First-principles data

According to DFT-HSE06, MoAg (R-3m) (remark: doubtful: it includes the strain energy of another functional's geometry) has an E_f of 0.65 eV per atom.